Simulation summary

With PBEsol ΔSCF on r2SCAN+rVV10 geometries, we obtain for an Al atom (bonded to 3 N, and to Ni of the surface) of intact adsorbed Al(NMe2)3 on bare NiAl(110) (coverage 1.08 per nm²) (remark: its lab check passed, but had no case like this) a core-level Al 2p3/2 binding-energy shift (relative to the substrate's own line) of 0.40 eV.

Calculations on a surface Al atom (bonded to 5 O; 1.4 Å below the adsorbate-free surface's top heavy atom) beside intact adsorbed TaCl5 on hydroxylated α-Al2O3(0001), with 15.3 bridging OH per nm² (coverage 0.73 per nm²) with PBEsol ΔSCF on r2SCAN+rVV10 geometries (remark: its lab check passed, but had no case like this; a bond of the surface opens) yield a core-level Al 2p3/2 binding-energy shift (relative to the substrate's own line) of 0.45 eV.

Calculations on a surface Al atom (bonded to 6 Ru and 4 Al, and to Br of the adsorbate; 0.1 Å below the adsorbate-free surface's top heavy atom) beside reacted HBr (split into Br (on Al and Ru) and H (on Ru)) on clean (110) surface of RuAl (θ = 1.00 nm⁻²) with RPBE ΔSCF on r2SCAN+rVV10 geometries (remark: its lab check passed, but had no case like this; other products may be lower) yield a core-level Al 2p3/2 binding-energy shift (relative to the substrate's own line) of 0.84 eV.

With r2SCAN ΔSCF on r2SCAN+rVV10 geometries, we obtain for an Al atom (bonded to 3 H and N, and to O of the surface) of intact adsorbed AlH3(NEtMe2) on α-cristobalite SiO$_{2}$(101) slab with single (Q3) silanols at a coverage of 4.9 nm⁻² (θ = 0.61 nm⁻²) (remark: not checked against measurements) a core-level Al 2p3/2 binding-energy shift (relative to Al bonded to 3 H and N in gaseous AlH3(NEtMe2)) of 0.13 eV, an initial-state part of the Al 2p3/2 shift (relative to Al bonded to 3 H and N in gaseous AlH3(NEtMe2)) of 0.95 eV and a final-state (screening) part of the Al 2p3/2 shift (relative to Al bonded to 3 H and N in gaseous AlH3(NEtMe2)) of -0.82 eV.

With r2SCAN ΔSCF on r2SCAN+rVV10 geometries, we obtain for a surface Al atom (bonded to 3 N, and to N of the adsorbate; 0.1 Å above the adsorbate-free surface's top heavy atom) beside intact adsorbed SiMe3(NMe2) on clean (10$\bar{1}$0) surface of AlN (θ = 1.08 nm⁻²) (remark: its lab check passed, but had no case like this; at best metastable, as a reacted form is lower) a core-level Al 2p3/2 binding-energy shift (relative to the substrate's own line) of 0.41 eV, an initial-state part of the Al 2p3/2 shift (relative to the substrate's own line) of 0.32 eV and a final-state (screening) part of the Al 2p3/2 shift (relative to the substrate's own line) of 0.09 eV.